First-principles data

[SevenNet-l3i5 (machine-learned potential)] Ta7Mo (Pmmm), neutral Mo-on-Ta antisite (site 4 of 5), 32-atom cell, Mo-rich: defect formation energy = -0.30 eV
[DFT-r2SCAN] SrNiCu2 (R3m, no. 160): density of states within about 0.4 eV of the Fermi level = 0.496 states/eV per atom
[HISS] Li4CuNBr2 (Immm), S substituting for Br, 1 in 10: net spin moment of the cell = 1 μB
[HSEsol] BaSnS3 (010) surface (Pnma, no. 62), 3.9 Å thick film: calculated band gap = 3.75 eV
[SCAN] Cs2TeO3 (cesium tellurite) (P3, no. 143), Bi at the Te position, 1 of 6 replaced: net spin moment of the cell = 1 μB, largest spin moment on one atom = 0.243 μB
[PET-OMat-S (machine-learned potential)] Co5Pd3 (I4/mmm, no. 139), Zn at the Co position (next to 8 Co and 4 Pd), 1 of 20 replaced: substitution energy = -0.61 eV
[DFT-r2SCAN] Mg5Ni (110) surface (P4/mmm, no. 123), 8.8 Å thick film: mean distance to the nearest neighbour = 2.832 Å, distance between the film's outermost nuclei = 6.782 Å, shortest distance between two atoms = 2.473 Å
[r²SCAN+D3(BJ)] TiNbSe (P4/nmm, no. 129), ultrathin sheet, 1-layer slab: cleavage energy = 0.72 J/m2